Calculated properties

Formula & Space group & Theory & E$_f$ [eV/atom] \\
\hline
rhombohedral GaAlSb$_2$ & R3m & r2SCAN+rVV10 & -0.22 \\
MnCrVO6 & P42nm & r2SCAN+U & -2.15 \\